Calculations on MnGeO4 (I4_1md) with r²SCAN+U yield a lead of the best altermagnetic order over the best other of -2.7 meV per magnetic atom.

Calculations on LuTiO3 (Cc) with r²SCAN+U yield a lead of the best altermagnetic order over the best other of 0.0 meV per magnetic atom.

With r²SCAN, we obtain for GdRuO4 (P-1) a lead of the best altermagnetic order over the best other of -1.1 meV per magnetic atom.

Calculations on Mo2O5 (Pc) with r²SCAN+U yield a lead of the best altermagnetic order over the best other of -66.0 meV per magnetic atom.

With r²SCAN+U, we obtain for MnTi2O6 (I41md) a lead of the best altermagnetic order over the best other of -2.5 meV per magnetic atom.

With r²SCAN, we obtain for Fe2AsN (P4/mmm) a lead of the best altermagnetic order over the best other of -113.2 meV per magnetic atom.

Calculations on Fe2MoO6 (Pbcn) with r²SCAN+U yield a lead of the best altermagnetic order over the best other of -0.4 meV per magnetic atom.

With r²SCAN, we obtain for RuO(PO4) (C2/c) a lead of the best altermagnetic order over the best other of -30.8 meV per magnetic atom.

Calculations on CeHSe (I4_1md) with r²SCAN yield a lead of the best altermagnetic order over the best other of -3.5 meV per magnetic atom.

With r²SCAN+U, we obtain for SnV2O5 (C2/c) a lead of the best altermagnetic order over the best other of -37.6 meV per magnetic atom.

Calculations on MnVO4 (Imma) with r²SCAN+U yield a lead of the best altermagnetic order over the best other of -0.7 meV per magnetic atom.

Calculations on Ir2FeGa (P4/mcc) with r²SCAN yield a lead of the best altermagnetic order over the best other of 16.9 meV per magnetic atom, a mean altermagnetic splitting of 0.069 eV, a largest altermagnetic splitting of 0.60 eV and a spin polarisation of a current along its best direction of 69 %.

With r²SCAN, we obtain for SrMn2Co2Al2Ge2 (I4mm) a lead of the best altermagnetic order over the best other of -3.8 meV per magnetic atom.

Calculations on Mn2TiO6 (P4_2/mnm) with r²SCAN+U yield a lead of the best altermagnetic order over the best other of -3.2 meV per magnetic atom.

With r²SCAN, we obtain for Gd2ZrO5 (Cmcm) a lead of the best altermagnetic order over the best other of -3.6 meV per magnetic atom.

With r²SCAN+U, we obtain for La4Ti2O9 (P2/c) a lead of the best altermagnetic order over the best other of -6.2 meV per magnetic atom.

With r²SCAN, we obtain for Fe2SiO4 (R3m) a lead of the best altermagnetic order over the best other of -76.2 meV per magnetic atom.

Calculations on GaV2O4 (P2/c) with r²SCAN+U yield a lead of the best altermagnetic order over the best other of -15.1 meV per magnetic atom.

With r²SCAN+U, we obtain for SrV2O5 (P2_12_12_1) a lead of the best altermagnetic order over the best other of -4.8 meV per magnetic atom.

With r²SCAN+U, we obtain for V3O4 (C2/c) a lead of the best altermagnetic order over the best other of -14.8 meV per magnetic atom.

With r²SCAN, we obtain for MnCoAl2 (P42/mmc) a lead of the best altermagnetic order over the best other of -60.7 meV per magnetic atom.

Calculations on CoO (P4_2/mmc) with r²SCAN+U yield a lead of the best altermagnetic order over the best other of -11.0 meV per magnetic atom.

Calculations on Cu4SiO6 (C222) with r²SCAN+U yield a lead of the best altermagnetic order over the best other of -7.0 meV per magnetic atom.

Calculations on FeO (C2/c) with r²SCAN+U yield a lead of the best altermagnetic order over the best other of -18.6 meV per magnetic atom.